{"compound": "Zr₃IrNi₂Zn₃", "space_group": "P6̄2m", "method": "MACE-MPA-0 (machine-learned potential)", "heat of formation [eV per atom]": -0.48}
{"compound": "TlBr2I", "space_group": "C2/m", "method": "r2SCAN+rVV10", "heat of formation [eV per atom]": -0.77}
{"compound": "Ni₂SnIn", "space_group": "P4/mmm", "method": "DFT-HSE06", "heat of formation [eV per atom]": -0.15}
{"compound": "RbLi₂SbBr₆", "space_group": "R3̄", "method": "DFT (LDA)", "heat of formation [eV per atom]": -1.50}
{"compound": "cobalt disilicide (CoSi₂)", "space_group": "P4/mmm", "method": "PET-OMat-S (machine-learned potential)", "heat of formation [eV per atom]": -0.34, "experiment": "CoSi2 (Fm-3m): formation enthalpy -24.6 kcal/mol (298 K)"}
{"compound": "W₂CSi", "space_group": "Pmm2", "method": "DFT-r2SCAN", "heat of formation [eV per atom]": 0.13}
{"compound": "Nb4Ag3", "space_group": "P6/mmm", "method": "DFT-HSE06", "heat of formation [eV per atom]": 0.37}
{"compound": "MgGa₂SeSTe₂", "space_group": "P1", "method": "r2SCAN+rVV10", "heat of formation [eV per atom]": -0.78}
{"compound": "RbN3", "space_group": "R-3m", "method": "DFT-PBEsol", "heat of formation [eV per atom]": -0.23, "experiment": "RbN3 (I4/mcm): formation enthalpy -0.42 kJ/mol (298 K)"}
{"compound": "CaCuAl", "space_group": "P-6m2", "method": "DFT-PBEsol", "heat of formation [eV per atom]": -0.17}
{"compound": "TlScCdF6", "space_group": "P312", "method": "DFT-HSE06", "heat of formation [eV per atom]": -3.04}
{"compound": "Na₃ClBr₂", "space_group": "P3̄m1", "method": "DFT (LDA)", "heat of formation [eV per atom]": -1.98}
{"compound": "HfRh4Zn2Ga", "space_group": "P4/mmm", "method": "DFT-r2SCAN", "heat of formation [eV per atom]": -0.81}
{"compound": "ordered Cd₀.₅Zn₀.₅S₀.₅Se₀.₅", "space_group": "P6̄m2", "method": "rev-vdW-DF2", "heat of formation [eV per atom]": -0.51}
{"compound": "NbPd2", "space_group": "Immm", "method": "TM", "heat of formation [eV per atom]": -0.43}
{"compound": "Na₂ZnSiSe₄", "space_group": "I4̄", "method": "SCAN+rVV10", "heat of formation [eV per atom]": -0.91}